Calculated properties

Within DFT-r2SCAN, lanthanum iridium silicide (La₂Ir₃Si₅) [Ibam] is found to have a reflectance (450 nm) of 43 %, a reflectance (550 nm) of 40 %, a reflectance (633 nm) of 42 % and a reflectance (650 nm) of 42 %.
Within DFT-r2SCAN, La₄Pd₅Pt₂ intermetallic [P2/m] is found to have a mean Bader basin volume (La) of 20.9 Å³, a mean Bader basin volume (Pd) of 23.0 Å³ and a mean Bader basin volume (Pt) of 24.7 Å³.
manganese rhodium sulfide (MnRhS₄) [P2₁/c] was studied in DFT-r2SCAN, where its elastic constant (C46) equals -2.2 GPa.
CrP [P-6m2] was studied in DFT-r2SCAN, where its states at the Fermi level per eV per atom of its element (Cr 3d) equals 0.83 and its states at the Fermi level per eV per atom of its element (P 3p) equals 0.078.
Within DFT-r2SCAN, FeRuPtGa intermetallic [F4̄3m] is found to have a plasma frequency of 4.44 eV, a rms Fermi velocity of 5.40 ×10⁵ m/s, a resistivity times mean free path of 17.6 ×10⁻¹⁶ Ω m² and a spin polarisation of current of 74 %.
Within DFT-r2SCAN, Sc6O [P-31m] is found to have a log moment slope with log volume of -0.32 and a hydrostatic bulk modulus of 72.6 GPa.
KFe₄(PO₄)₃ [P2₁/c] was studied in r2SCAN+U, where its mean Bader charge (K) equals 0.89 e, its mean Bader charge (Fe) equals 1.53 e, its mean Bader charge (P) equals 3.87 e and its mean Bader charge (O) equals -1.55 e.
ScOF [Pbca] was studied in DFT-r2SCAN, where its electrons per atom (filled shells, Sc 3d) equals 1.1, its band centre from the valence band top (filled shells, Sc 3d) equals -2.48 eV, its electrons per atom (filled shells, O 2p) equals 5.0, its band centre from the valence band top (filled shells, O 2p) equals -1.32 eV, its electrons per atom (filled shells, F 2p) equals 5.6 and its band centre from the valence band top (filled shells, F 2p) equals -3.65 eV.
Within DFT-r2SCAN, La3Rh2CuIn3 [P-62m] is found to have a colour CIELAB (L*) of 79, a colour CIELAB (a*) of 0.00, a colour CIELAB (b*) of 3 and a colour CIELAB (C*) of 3.
Ti₃PdPt₂In₂Al [Amm2] was studied in DFT-r2SCAN, where its field gradient Vzz (Pd) equals 2.66 ×10²¹ V/m², its field gradient's asymmetry (Pd) equals 0.22, its quadrupole coupling size (Pd) equals 42.4 MHz, its highest NQR line (Pd) equals 12.6 MHz, its field gradient Vzz (In) equals 8.20 ×10²¹ V/m² and its field gradient's asymmetry (In) equals 0.25.
lithium thallium samarium sulfide (LiTlSm₂S₄) [Cmcm] was studied in DFT-HSE06 (remark: 4f levels left out), where its calculated band gap equals 2.19 eV.
Within r2SCAN shifted to the HSE06 gap with spin–orbit coupling, bismuth copper gallium selenide (BiCu₂GaSe₄) [I4̄2m] is found to have a refractive index at long wavelengths of 3.29, an electronic permittivity of 10.8, a refractive index at 589 nm of 3.13, a birefringence at long wavelengths of 0.216, a birefringence at 589 nm of 0.621 and an onset of direct absorption at 1 per μm of 1.29 eV.